Calculated properties

HSE06 gives Au migration by the interstitial mechanism in cubic Y2O3 (Ia-3) (path: the lowest for long-range travel, charge -1) (remark: a rival form or path lies close; not checked against measurements) a lowest principal component of the activation elastic dipole tensor, transition state minus the orientation average of the ground state (positive if the crystal expands) of -9.5 eV, a middle eigenvalue of ΔP = P_saddle − ⟨P_ground state⟩, with ⟨ ⟩ the average over orientations (positive for lattice expansion) of -3.9 eV and a largest eigenvalue of ΔPij = Pij(saddle) − ⟨Pij(ground state)⟩ averaged over orientations (positive for lattice expansion) of 4.9 eV.
r²SCAN predicts that migration of the magnesium interstitial in AlAs (aluminum arsenide) (path: the lowest for long-range travel, charge +2) (remark: not checked against measurements) has a lowest principal component of the activation elastic dipole tensor, transition state minus the orientation average of the ground state (positive if the crystal expands) of -1.9 eV, a middle eigenvalue of ΔP = P_saddle − ⟨P_ground state⟩, with ⟨ ⟩ the average over orientations (positive for lattice expansion) of 3.2 eV and a largest eigenvalue of ΔPij = Pij(saddle) − ⟨Pij(ground state)⟩ averaged over orientations (positive for lattice expansion) of 3.2 eV.
HSE06 predicts that migration of the cobalt interstitial in θ-Al2O3 (#12) (path: the lowest for long-range travel along one line, charge 0) (remark: a rival form or path lies close; the supercell may bias an open shell's anisotropy; not checked against measurements) has a lowest principal component of the activation elastic dipole tensor, transition state minus the orientation average of the ground state (positive if the crystal expands) of -3.1 eV, a middle eigenvalue of ΔP = P_saddle − ⟨P_ground state⟩, with ⟨ ⟩ the average over orientations (positive for lattice expansion) of -1.5 eV and a largest eigenvalue of ΔPij = Pij(saddle) − ⟨Pij(ground state)⟩ averaged over orientations (positive for lattice expansion) of 5.9 eV.
HSE06 predicts that migration of the aluminum interstitial in c-BN (path: the lowest for long-range travel, charge +3) (remark: not checked against measurements) has a lowest principal component of the activation elastic dipole tensor, transition state minus the orientation average of the ground state (positive if the crystal expands) of -20.9 eV, a middle eigenvalue of ΔP = P_saddle − ⟨P_ground state⟩, with ⟨ ⟩ the average over orientations (positive for lattice expansion) of 16.0 eV and a largest eigenvalue of ΔPij = Pij(saddle) − ⟨Pij(ground state)⟩ averaged over orientations (positive for lattice expansion) of 16.0 eV.